DFT results

reaction of the silicon oxynitride model cluster SiF3-OSi(NH2)3 with aqueous HF2⁻ to break the Si–O bond, 3 further explicit waters, etchant at 1 mol/L, associative path; ωB97M-V/C-PCM//B3LYP-D4 (remark: this method missed its lab check; no saddle was found, so a constrained structure stands in for it); Gibbs free energy of the first transition state (Si-O bond formation and H transfer) relative to the separated reactants at 25 °C: 46.0 kJ mol⁻¹
silicon–oxygen bond hydrolysis by H2O(l) in hydrogen silsesquioxane modeled as the SiH3–OSiH3 cluster, 3 further explicit waters, in pure water, associative path; DLPNO-CCSD(T)/CBS//B3LYP-D4 plus ωB97M-V/SMD solvation (remark: this method missed its lab check; in ωB97M-V/SMD it lies below a neighboring minimum, so is no barrier from that side); free energy of TS1 with respect to the isolated reactants at 25 °C (Si–O formation with 2 H transfers): 101.7 kJ mol⁻¹; free energy of the second transition state (Si–O bond breaking and 2 hydrogen transfers) with respect to the isolated reactants at 25 °C: 101.3 kJ mol⁻¹
wet-etch reaction in which HF in water breaks the Si-Si bond of silicon modeled as a SiH2(OH)-SiH3 cluster, 3 further explicit waters, etchant at 1 mol/L, associative path; r2SCAN-D4/SMD//B3LYP-D4 (remark: this method missed its lab check; in ωB97M-V/SMD it lies below a neighboring minimum, so is no barrier from that side); free energy of TS1 with respect to the isolated reactants at 25 °C (Si–F formation with 2 H transfers): 46.6 kJ mol⁻¹; Gibbs energy ΔG of transition state 3 (involving 3 hydrogen transfers) at 25 °C referenced to the reactants at infinite separation: 58.5 kJ mol⁻¹
scission of the silicon–oxygen bond in SiF3-OGe(OH)3 (a molecular model for the oxide of SiGe) by H3PO4 in water, 3 further explicit waters, etchant at 1 mol/L, associative path; PBE0-D3(BJ)/SMD//B3LYP-D4 (remark: this method missed its lab check; in ωB97M-V/SMD it lies below a neighboring minimum, so is no barrier from that side); first transition-state free energy referenced to the reactants at infinite separation (silicon–oxygen bond formation, 25 °C): 14.2 kJ mol⁻¹; ΔG_TS4 relative to the sum of the isolated reactants (H transfer, T = 25 °C): 29.0 kJ mol⁻¹
aqueous oxidation of the Si-H bond of Si(OSiH3)3-H (a cluster model of silicon's native oxide) by H2O2 with HCl, 3 further explicit waters, etchant at 1 mol/L, its parts already together, multistep oxidation; r2SCAN-D4/SMD//B3LYP-D4 (remark: this method missed its lab check; in ωB97M-V/SMD it lies below a neighboring minimum, so is no barrier from that side); Gibbs free energy of the first transition state (Si-O bond formation and H transfer) relative to the separated reactants at 25 °C: 74.3 kJ mol⁻¹
the aqueous cleavage of the Si-H bond of SiH3-H by HF, 3 further explicit waters, etchant at 1 mol/L, associative path; DLPNO-CCSD(T)/CBS//B3LYP-D4 plus ωB97M-V/SMD solvation (remark: this method missed its lab check; in ωB97M-V/SMD it lies below a neighboring minimum, so is no barrier from that side); free energy of TS1 with respect to the isolated reactants at 25 °C (Si–F formation with 2 H transfers): 96.4 kJ mol⁻¹; Gibbs energy change from the separated reactants to transition state 2 (Si–H bond scission accompanied by hydrogen transfer) at 25 °C: 84.4 kJ mol⁻¹
cleavage of the Si–Ge bond by aqueous NH2O⁻ in the SiH2(GeH3)-GeH3 cluster model of SiGe, 3 further explicit waters, etchant at 1 mol/L, associative path; r2SCAN-D4/SMD//B3LYP-D4 (remark: this method missed its lab check; no saddle was found, so a constrained structure stands in for it); first transition-state free energy referenced to the reactants at infinite separation (silicon–oxygen bond formation, 25 °C): 29.6 kJ mol⁻¹
aqueous Si–H oxidation of SiHF2-H with HO2⁻ as the oxidizing agent, 3 further explicit waters, etchant at 1 mol/L, multistep oxidation; PBE0-D3(BJ)/SMD//B3LYP-D4 (remark: this method missed its lab check; no saddle was found, so a constrained structure stands in for it); Gibbs free energy of the first transition state (Si-O bond formation and H transfer) relative to the separated reactants at 25 °C: 21.8 kJ mol⁻¹